DFT results

Compound & System & Theory & Remark & Result \\
\hline
SiO$_{2}$/strained-Si$_{0.75}$Ge$_{0.25}$(110) (in-plane lattice constant of Si) & Si dangling bond (backed by three Si, a centre of the Pb family) with added F (charge 0; 0.3 Å into the Si0.75Ge0.25 from the interface; nearest its centre are Si at 0.8 Å, F at 0.8 Å and Si at 2.7 Å) in a stack & PBEsol on HSE06 geometries & atoms' shifts narrowly missed their lab check; one small model of the interface & defect-induced initial-state Si 2p binding-energy shift averaged over 2 atoms 4.4 Å from the defect center 0.04 eV \\
(001) silicon with HfO$_{2}$ over an interlayer of SiO$_{2}$ & Si dangling bond (backed by two Si and one O) with added NH2 (charge 0; 0.2 Å into the amorphous SiO2 from the Si/SiO2 interface at the channel's upper face; nearest its centre are N at 0.2 Å, H at 1.1 Å and H at 1.1 Å) in a stack & PBEsol on HSE06 geometries & atoms' shifts narrowly missed their lab check; one small model of the interface & initial-state Si 2p XPS shift produced by the defect at a single atomic site 3.2 Å from its center -0.08 eV; initial-state O 1s XPS shift produced by the defect at a single atomic site 3.3 Å from its center 0.02 eV; initial-state O 1s XPS shift produced by the defect at a single atomic site 3.4 Å from its center 0.18 eV; initial-state Si 2p XPS shift produced by the defect at a single atomic site 3.4 Å from its center 0.04 eV; initial-state Si 2p XPS shift produced by the defect at a single atomic site 3.5 Å from its center 0.07 eV; initial-state Si 2p XPS shift produced by the defect at a single atomic site 3.6 Å from its center 0.10 eV \\
SiO$_{2}$ on (11$\bar{2}$0)-oriented SiC (4H polytype) & O vacancy (charge 0; 3.1 Å into the amorphous SiO2 from the interface; nearest its centre are Si at 1.1 Å, Si at 1.5 Å and O at 1.8 Å) in a stack & PBEsol on HSE06 geometries & atoms' shifts narrowly missed their lab check; one small model of the interface & initial-state Si 2p XPS shift produced by the defect at a single atomic site 1.1 Å from its center -0.09 eV; initial-state Si 2p XPS shift produced by the defect at a single atomic site 1.5 Å from its center -0.15 eV; initial-state O 1s XPS shift produced by the defect at a single atomic site 1.8 Å from its center 0.00 eV; initial-state O 1s XPS shift produced by the defect at a single atomic site 2.4 Å from its center -0.03 eV; initial-state O 1s XPS shift produced by the defect at a single atomic site 2.5 Å from its center 0.04 eV; defect-induced initial-state O 1s binding-energy shift averaged over 2 atoms 2.6 Å from the defect center -0.01 eV \\